Crystal  Space group  Case  Method  Remark  Result
rubidium molybdenum arsenide Rb$_{2}$Mo$_{3}$As$_{3}$  P-6m2, #187  K incorporated on the Rb sublattice (site 1 of 2), on 1 of 8 sublattice sites  PET-OMat-S (machine-learned potential)  -  substitution energy E$_{sub}$ 0.05 eV
Y-Zn-Pb compound Y$_{2}$Zn$_{2}$Pb  P4/mbm, #127  -  DFT-PBEsol  -  mean atomic volume 22.5 Å³ per atom
rubidium ruthenium iodide Rb$_{2}$RuI$_{6}$  Fm-3m, #225  -  MACE-MPA-0 (machine-learned potential)  -  mean atomic volume 42.0 Å³ per atom
In6AlP2As5  Cm  neutral Al-on-P antisite (next to 4 In), 42-atom cell  DFT-HSE06  doubtful: the cell isn't fully relaxed  calculated E$_{gap}$ (HOMO-LUMO) 0.000 eV; net spin magnetic moment per cell 1 μB; largest local spin magnetic moment μ$_{spin}$ 0.153 μB
yttrium aluminum gallium oxide Y$_{4}$Al$_{3}$GaO$_{12}$  P-1, #2  -  DFT-r2SCAN  -  mean atomic volume 10.4 Å³ per atom
Mg-Nb-Fe compound Mg$_{3}$NbFe$_{8}$  Cm, #8  Cu incorporated on the Fe sublattice (site 3 of 4), on 1 of 24 sublattice sites  HSEsol  -  density of states within about 0.4 eV of the Fermi energy 0.469 states/eV per atom; spin polarization ratio near the Fermi energy -26.56 %; net spin magnetic moment per cell 56.28 μB; largest local spin magnetic moment μ$_{spin}$ 3.012 μB
strontium hafnium zirconium oxide Sr$_{2}$HfZrO$_{6}$  P4/m, #83  -  DFT-HSE06  doubtful: it includes the strain energy of another functional's geometry  excess enthalpy over a mechanical mixture of Pmc21 SrZrO$_{3}$ and Pmc21 SrHfO$_{3}$ 0.747 meV/atom
AgC$_{4}$NH$_{3}$I  P-1, #2  Al incorporated on the C sublattice (site 3 of 4), on 1 of 16 sublattice sites  r²SCAN+D3(BJ)  -  length of lattice vector a 4.506 Å; unit-cell edge length b 8.007 Å; c-axis lattice parameter 9.413 Å; mean dopant–nearest-neighbour distance 1.577 Å; ΔV/V (per-atom volumes) 0.628 %
Sr2Rh4BiSb3  C222  As substituting for Sb (5-fold site), 1 in 9  DFT-HSE06  -  substitution energy E$_{sub}$ 0.00 eV
NbW2Mo  F-43m  (110) surface, 6.7 Å film  TASK  -  WF 4.35 eV
MnCo3B2  Fmm2  (110) surface, 5.4 Å film  DFT-r2SCAN  -  density of states within about 0.2 eV of the Fermi energy 0.531 states/eV per atom; spin polarization ratio near the Fermi energy -26.43 %; largest local spin magnetic moment μ$_{spin}$ 3.561 μB
Hf-Rh-Zn compound Hf$_{5}$Rh$_{4}$Zn  P4/mmm, #123  (101) face, t$_{film}$ = 12.9 Å  DFT-PBEsol  -  surface energy σ 2.38 J/m2